Calculated properties

OH-containing amorphous SiO2 (OH/Si molar ratio 1/6, cell composition Si36O75H6), reaction Si-OH + H2O → Si-OH + H2O of one molecule with one Si-OH bond, at one 1.62 Å bond picked as typical, with the attacked Si bonded to 4 O, and the leaving O to 1 H and 1 Si at an angle of 118° to the bond by PBE0-D3(BJ) on r²SCAN+rVV10 geometries (remark: the same calculation in r2SCAN+rVV10 missed its lab check on reaction energies; the glass is a bond-switching model; an exchange, so it measures only a rearrangement of the glass) -> ΔE_r (free gas + empty glass → reacted glass + free gaseous byproduct, < 0 if favorable) -0.01 eV
zinc-blende ZnSe (F-43m), interstitial C, with the pure elements as reservoirs by HSE06 hybrid DFT (remark: a lower state may be missing; not checked against measurements) -> formation energy at the VBM for charge state -1 7.76 eV
NH2/NH-terminated β-Si3N4(0001) (6.0 NH2 nm⁻², 6.0 NH nm⁻²), reaction N-H* + Hf(OtBu)4 → N-Hf(OtBu)3* + tBuOH (first ligand exchange), 1.50 nm² cell by r²SCAN+rVV10 (remark: this method missed its lab check on barriers) -> activation energy from the adsorbed state 0.84 eV, TS energy vs. separated reactants -0.12 eV, reverse activation energy from the adsorbed products 0.37 eV, overall reaction barrier, maximum energy rise from any state to a subsequent state, including product desorption 0.87 eV
a-InGaZnO (In:Ga:Zn = 1:2:1), Zn atom (bonded to 5 O; 3.62 Å from the defect) at an O vacancy holding one H (charge +1; as H on metal; the missing O was bonded to 2 In and 1 Ga; nearest metals In at 2.0 Å, In at 2.1 Å, Ga at 3.0 Å, In at 3.3 Å and Zn at 3.3 Å) by r2SCAN meta-GGA (remark: such values missed their lab check; a learned potential made the glass) -> QCC C_Q for Zn-67 -26.1 MHz, asymmetry parameter η of the electric field gradient tensor 0.28
non-crystalline TiO2, reaction Ti-O + NH3 → Ti-NH2 + H-O of one molecule with one Ti-O bond, at one 1.92 Å bond picked as typical, with the attacked Ti bonded to 6 O, and the leaving O to 3 Ti at angles of 97° and 155° to the bond, with the molecule beside it, before it reacts by r²SCAN+rVV10 (remark: a learned potential made the glass; other bonds change too) -> net atomic charge on the attacked Ti (Bader) 2.30 e, Bader charge on the leaving O atom -1.16 e, net atomic charge of the molecule's N from Bader analysis -1.30 e, Bader charge of the transferred hydrogen 0.46 e
MnF(g) + e⁻ → Mn(g) + F⁻(g) by ωB97M-V//ωB97X-D3(BJ) (remark: not checked against measurements) -> E_th (thermochemical, 0 K) 1.07 eV
polar orthorhombic Hf0.5Zr0.5O2 (space group 29) with a cation-site Ce fraction of 6.25%, (111) film at +1% biaxial strain, one quasi-random Hf15Zr15Ce2O64 cell by r²SCAN+rVV10 (remark: not checked against measurements) -> mean strain-clamped static permittivity, electronic plus ionic 25.2, out-of-plane static dielectric constant at fixed strain 24.6, ⟨ε_∞⟩ 5.03, static dielectric constant along the long a axis at fixed strain 21.6, static dielectric constant along b at fixed strain 27.2, static dielectric constant along the polar c axis at fixed strain 26.8
rock-salt Al0.67Sc0.33N co-doped with 8.33 at.% Mg and 8.33 at.% Hf (cation basis), stress-free, one quasi-random Al24Sc16Hf4Mg4N48 cell by r²SCAN+rVV10 -> effective coordination number around Al 5.8, average bond length l_av of Al 2.085 angstrom, effective coordination number around Sc 5.8, average bond length l_av of Sc 2.179 angstrom, effective coordination number around Mg 5.9, average bond length l_av of Mg 2.193 angstrom
SiBr* + H* → HBr* + Si* on the silicon-terminated (112) surface of tetragonal WSi2 by RPBE//rev-vdW-DF2 (remark: not checked against measurements) -> reaction energy relative to isolated adsorbed species, without coadsorbate interactions 1.30 eV
a-InGaZnO4 at a low density of 4.75 g/cm³, Ga atom (neighbours O at 1.84, 1.86, 1.91 and 1.94 Å; nearest metal Ga at 2.81 Å; 4.01 Å from the defect) at an O vacancy holding two H (charge +1; as H2; the missing O was bonded to 1 Ga and 2 Zn; nearest metals Ga at 1.8 Å, Zn at 2.6 Å, Zn at 2.8 Å, In at 3.1 Å and Ga at 3.7 Å) by r2SCAN meta-GGA (remark: not checked against measurements; a learned potential made the glass; the structure isn't a minimum in HSE06; this method's Ga and In couplings were 30 to 70% too small in two measured radicals; the isotropic part lacks core polarization; this form is never the stable one in HSE06) -> a_iso for ⁶⁹Ga 33.1 MHz, smallest-magnitude principal component of the ⁶⁹Ga HFC tensor 31.7 MHz, principal ⁶⁹Ga hyperfine coupling constant of intermediate magnitude 32.8 MHz, largest-magnitude principal value of the ⁶⁹Ga hyperfine tensor 34.6 MHz
the reaction Al(acac)(CH3)* → Al(CH3)* + acac* on Al/Ir-terminated IrAl(110), acac: acetylacetonate by optB88-vdW//rev-vdW-DF2 (remark: the same calculation in rev-vdW-DF2 missed its lab check; the saddle has no imaginary mode on a rigid slab; the surface itself rearranges; DFT didn't follow the whole path) -> energy barrier for the surface reaction from the adsorbed initial state 1.22 eV
chlorinated monoclinic HfO2(-111), with 9.2 Cl per nm², reaction Hf* + Cl* + iPrOH(g) → Hf(OiPr)* + HCl(g) at a top Hf atom (originally bonded to 4 O and 3 Cl), 1.31 nm² cell by rev-vdW-DF2//r²SCAN+rVV10 (remark: not checked against measurements; a state may be metastable; includes the strain of a crowded layer; may include a rearrangement of the surface) -> reaction energy of the ligand's uptake -0.72 eV
gas-phase oxidative addition Rh(EtCp) + NH3 → RhH(EtCp)(NH2) by transition-state theory with Eckart tunneling on ωB97M-V//ωB97X-D3(BJ) (remark: this method missed its lab check on rates; needs a change of spin, so may be far slower; may be far slower at low pressure) -> log10 of the per-collision reaction probability at 100 °C for the triplet pathway in the high-pressure limit -8.1, log10 of the per-collision reaction probability at 200 °C for the triplet pathway in the high-pressure limit -7.4, log10 of the per-collision reaction probability at 300 °C for the triplet pathway in the high-pressure limit -6.8, log10 of the per-collision reaction probability at 400 °C for the triplet pathway in the high-pressure limit -6.5
an isolated pair of neutral S and Sb atoms, lowest electronic state found, head-on collision, by centre-of-mass energy by scalar-relativistic MP2 (remark: not checked against measurements) -> r_min(E = 1 eV) 1.772 angstrom, r_min(E = 3 eV) 1.707 angstrom, r_min(E = 10 eV) 1.568 angstrom, r_min(E = 30 eV) 1.364 angstrom, r_min(E = 100 eV) 1.074 angstrom, r_min(E = 300 eV) 0.816 angstrom
gas-phase dissociative ionization e⁻ + Cu(dmap) → Cu + dmap⁺ (rearranged) + 2 e⁻, dmap: 1-dimethylamino-2-propoxo by ωB97M-V//ωB97X-D3(BJ) (remark: not checked against measurements) -> E_th (thermochemical, 0 K) 7.89 eV
an isolated pair of neutral B and I atoms, lowest electronic state found, positive if the I end is positive by scalar-relativistic r²SCAN -> μ at 1.8 Å separation 3.58 D, μ at 2 Å separation 2.34 D
reaction Ta((CH3)3CN)(N(CH3)2)2(NH3)* → Ta((CH3)3CN)(N(CH3)2)2(NH2)* + H* on N-terminated ε-TaN(10-11) by r²SCAN+rVV10//rev-vdW-DF2 (remark: the same calculation in rev-vdW-DF2 missed its lab check) -> energy barrier for the surface reaction from the adsorbed initial state 0.80 eV
gaseous aluminium triiodide (AlI3), Al atom (bonded to 3 I), isolated molecule by PBEsol ΔSCF on r²SCAN+rVV10 geometries (remark: its lab check passed, but lacked some of these elements; its calibration, in a metal, may not carry over) -> E_B(Al 2p3/2) (E_vac = 0, calibrated to one experimental line) 81.50 eV
ZB GaAs, As_Ga, net spin 0 μB at charge +2 and 1 μB at charge +1 by r2SCAN meta-GGA -> mass-weighted atomic displacement between the relaxed +2 and +1 charge states 1.72 amu^½ Å, largest atomic displacement between the +2 and +1 charge states 0.08 angstrom
a-InGaZnO (In:Ga:Zn = 3:1:1), O atom (bonded to 2 In and 1 Ga at 1.84 to 2.14 Å), defect-free, quenched sample 1 by LAK on r²SCAN geometries (remark: such values missed their lab check; a learned potential made the glass) -> electric quadrupole coupling constant C_Q of the O-17 nucleus 4.43 MHz
the gas-phase reaction InMe2(OPh) → InMe2 + OPh by PBE0-D3(BJ) -> In-O internuclear distance to the outgoing ligand in the undissociated reactant 2.039 angstrom, total Wiberg-Mayer bond index to the leaving ligand 0.65, relaxed force constant (1/compliance constant) of the scissile bond 223 N/m, atoms-in-molecules (AIM) charge on the leaving ligand in the reactant -0.73 e, ΔE_elec for dissociation into unrelaxed fragments 321 kJ mol⁻¹
bare Ir(111) slab, surface Ir atom (bonded to 9 Ir, and to N and Ti of the adsorbate; 0.2 Å above the adsorbate-free surface's top heavy atom) beside intact adsorbed Ti(NMe2)4, coverage 0.98 per nm² by r²SCAN ΔSCF on r²SCAN+rVV10 geometries (remark: its lab check passed, but had no case like this) -> Ir 4f7/2 core-level binding energy (CLBE, Fermi-level reference, aligned to one measured peak) 60.67 eV, Ir 4f7/2 relative binding energy (substrate line set to zero) -0.13 eV, initial-state contribution to the substrate-referenced iridium 4f7/2 binding-energy shift -0.27 eV, Ir 4f7/2 final-state shift vs. the substrate line 0.14 eV
amorphous SiO2 with 4.1 OH per nm², reaction O-H* + MoCl5 → O-MoCl4* + HCl at a full inhibitor layer of butylphosphonic acid (bound by BuPO3H2 + OH* → PC4H10O3* + H2O; 3.4 per nm²), less one molecule per cell,, 1.45 nm² cell by r²SCAN+rVV10 (remark: not checked against measurements; from a constrained structure, not a true saddle; one patch of a glass that a learned potential made; the slab has a lower form) -> apparent activation energy relative to the separated reactants 0.30 eV, activation barrier from the adsorbed state 1.95 eV, ΔE_TS = E_TS(with inhibitor) − E_TS(without inhibitor), best site on each surface 0.71 eV
sphalerite ZnTe, Ti_Zn by r²SCAN+rVV10 -> nearest-neighbour distance d_NN of Ti (neighbour: Te), charge +1 2.70 angstrom, Ti dopant offset from the lattice site at q = +1 0.10 angstrom, nearest-neighbour distance d_NN of Ti (neighbour: Te), charge 0 2.75 angstrom, Ti dopant offset from the lattice site at q = 0 0.06 angstrom, nearest-neighbour distance d_NN of Ti (neighbour: Zn), charge -1 2.78 angstrom, Ti dopant offset from the lattice site at q = -1 2.55 angstrom
a stack of α-In2Se3 (fourfold side up), α-In2Se3 (fourfold side down) and α-In2Se3 (fourfold side down) (bottom to top) in AcBbA BaAcB AbBcA stacking, sites lettered from the bottom, anions in capitals by rev-vdW-DF2 (remark: not checked against measurements) -> a (constrained to the monolayer lattice constant a_ML) 4.057 angstrom
CH3C(CH2)C(CH3)CHO* → CH3C(CH)C(CH3)CHO* + H* on Ru(10-15) by RPBE//rev-vdW-DF2 -> energy barrier for the surface reaction from the adsorbed initial state 0.95 eV
amorphous ZrSiO4, reaction Si-O + H2O → Si-OH + H-O of one molecule with one Si-O bond, at one 1.64 Å bond picked as typical, with the attacked Si bonded to 4 O, and the leaving O to 1 Si and 2 Zr at angles of 113° and 132° to the bond, with the molecule beside it, before it reacts by r²SCAN+rVV10 (remark: a learned potential made the glass; other bonds change too) -> Si–O distance for the scissile bond (attacked to departing atom) 1.65 angstrom, internuclear distance r between the attacked silicon and the oxygen of the attacking molecule 3.48 angstrom, separation between the incoming molecule's O and the transferred H 0.99 angstrom, distance between the leaving-group oxygen and the transferring hydrogen 4.46 angstrom
cubic BN (F-43m, cubic), v_N-v_B complex, charge -2, atom: B with 3 N at 1.55 Å, 1.5 Å from the defect by r²SCAN ΔSCF (remark: such values missed their lab check, which had only other elements) -> B 1s core-level shift relative to the perfect crystal -1.65 eV, B 1s BE shift due to initial-state effects, relative to the perfect lattice -0.73 eV, core-hole screening component of the boron 1s XPS chemical shift vs. the defect-free crystal -0.92 eV
gas-phase dissociation Al(NEt2)2⁺ → Al(NEt2) + NEt2⁺ (rearranged) by ωB97M-V//ωB97X-D3(BJ) (remark: not checked against measurements) -> ΔE_diss(0 K) 1.56 eV
Si(111) surface capped with one H per outermost atom and then modified by adding HCl at an areal density of 5.2 nm⁻², recoil ejection of Cl from the surface, kick along the outward normal to the Cl atom, which has 1 Cl-Si bond to the surface and is outermost, 1.15 nm² cell at 0 K, one trajectory after a recoil of 6.204 eV by r²SCAN molecular dynamics -> displacement of Cl along the outward surface normal after 9.27 fs 0.52 angstrom, displacement of Cl along the outward surface normal after 20.02 fs 1.05 angstrom, displacement of Cl along the outward surface normal after 32.65 fs 1.58 angstrom, displacement of Cl along the outward surface normal after 45.85 fs 2.02 angstrom, displacement of Cl along the outward surface normal after 63.45 fs 2.52 angstrom, displacement of Cl along the outward surface normal after 83.25 fs 3.00 angstrom
Al(N(CH3)3) adsorbed on Al-terminated Al3Ti(110) by rev-vdW-DF2 (remark: this method missed its lab check) -> formation energy relative to Al(s), CH4(g), NH3(g) and H2(g) 1.77 eV
clean NiSi(010) (Pnma setting, b the shortest axis), surface Ni atom (bonded to 5 Si, and to Al of the adsorbate; 0.1 Å below the adsorbate-free surface's top heavy atom) beside reacted AlMe2Cl (split into CH3AlCl (on Ni and Si) and CH3 (on Si)), coverage 0.89 per nm² by r²SCAN ΔSCF on r²SCAN+rVV10 geometries (remark: its lab check passed, but had no case like this; the thin slab distorts; the surface is metastable, as it has a lower form; other products may be lower) -> Ni 2p3/2 relative binding energy (substrate line set to zero) -0.44 eV, initial-state contribution to the substrate-referenced nickel 2p3/2 binding-energy shift -0.48 eV, Ni 2p3/2 final-state shift vs. the substrate line 0.04 eV